Simulation summary

first transition state in the aqueous cleavage of the Ge-Si bond of Ge(SiH3)(OH)2-SiH3 (a cluster model of SiGe) by HF with HCl, 3 further explicit waters, etchant at 1 mol/L, its parts already together, associative path; at this point: Ge-F forms and H transfer; B3LYP-D4/C-PCM; Ge–Si_LG distance (LG: leaving group) 2.385 Å; imaginary-mode frequency νi (magnitude) 125 cm^-1; internuclear distance of the nascent Ge–F bond 2.314 Å; angle θ between the incipient bond and the bond to the leaving group (LG) 82 °
first transition state in the aqueous cleavage of the Ge-Si bond of Ge(SiH3)(OH)2-SiH3 (a cluster model of SiGe) by water (helped by F⁻), 3 further explicit waters, etchant at 1 mol/L, associative path; at this point: Ge-O forms and 3 H transfers; B3LYP-D4/C-PCM; Ge–Si_LG distance (LG: leaving group) 2.399 Å; imaginary-mode frequency νi (magnitude) 843 cm^-1; internuclear distance of the nascent Ge–O bond 2.782 Å; angle θ between the incipient bond and the bond to the leaving group (LG) 74 °
the gas-phase silylation GeCl4 + SiH4 → GeCl3SiH3 + HCl; ωB97X-D3(BJ); Ge-Si distance (new bond, first product) 2.36 Å; first-product Mayer bond order for the newly created Ge–Si bond 0.87; Ge Hirshfeld charge (first product) 0.32 e; length of the new hydrogen–chlorine bond in the second reaction product 1.28 Å; Mayer's bond order for the new hydrogen-chlorine bond in the second-listed product 0.99
first transition state in the aqueous oxidation of the Ge-Si bond of Ge(SiH3)2F-SiH3 (a cluster model of SiGe) by H2O2, 3 further explicit waters, etchant at 1 mol/L, multistep oxidation; at this point: Si-O forms and 2 H transfers; B3LYP-D4/C-PCM; Ge–Si_LG distance (LG: leaving group) 2.406 Å; imaginary-mode frequency νi (magnitude) 447 cm^-1
intermediate in the aqueous oxidation of the Ge-Si bond of Ge(SiH3)2F-SiH3 (a cluster model of SiGe) by H2O2, 3 further explicit waters, etchant at 1 mol/L, multistep oxidation; at this point: with the bond whole; B3LYP-D4/C-PCM; Ge–Si_LG distance (LG: leaving group) 2.418 Å